WC run on TaMoC2 (R-3m), pressurized to 6 GPa finished: electronic density of states near the Fermi level (within about 0.2 eV) = 0.437 states/eV per atom, avg. Fermi velocity vF = 5.789 10⁵ m/s
LDA+SOC run on TaS2 (tantalum disulphide), 2D sheet, +4% equibiaxial in-plane strain finished: electronic density of states near the Fermi level (within about 0.2 eV) = 0.777 states/eV per atom
PBEsol run on HfTi3N4 (R-3m) finished: electronic density of states near the Fermi level (within about 0.2 eV) = 0.369 states/eV per atom
PBEsol run on Bi3Se4, sheet finished: electronic density of states near the Fermi level (within about 0.2 eV) = 0.338 states/eV per atom
PBEsol run on ZrPtSi2 (Pmn21), +3% isotropic strain within the (001) plane finished: electronic density of states near the Fermi level (within about 0.2 eV) = 0.298 states/eV per atom, E_strain = 24.26 meV atom⁻¹, average of the two in-plane principal stresses (tension taken as positive) = 7.969 GPa
SCAN run on Fe3GeS4O (P-6m2) finished: electronic density of states near the Fermi level (within about 0.2 eV) = 0.510 states/eV per atom, electron spin polarization in an energy window around EF = -86.29 %, highest spin moment of any atom = 3.542 Bohr magnetons
LDA run on BaPd2Sb2 (P4/mmm), (001) in-plane biaxial strain of +2%, no out-of-plane cell relaxation finished: electronic density of states near the Fermi level (within about 0.2 eV) = 0.384 states/eV per atom
PBE run on Zn2InAs (P63/mmc), pressurized to 2 GPa finished: electronic density of states near the Fermi level (within about 0.2 eV) = 0.388 states/eV per atom
PBEsol run on Al4AsSb3 (Cmmm), pressurized to 2 GPa finished: electronic density of states near the Fermi level (within about 0.2 eV) = 0.446 states/eV per atom
r2SCAN run on LaFe2P2 (I4/mmm), +1.6% isotropic strain within the (001) plane finished: electronic density of states near the Fermi level (within about 0.2 eV) = 0.642 states/eV per atom
PBEsol run on AuCu3-type ScIn3 (Pm-3m) (remark: doubtful) finished: electronic density of states near the Fermi level (within about 0.2 eV) = 0.515 states/eV per atom, avg. Fermi velocity vF = 5.747 10⁵ m/s
PBEsol run on Ti3MoSi4 (Pm) finished: electronic density of states near the Fermi level (within about 0.2 eV) = 0.590 states/eV per atom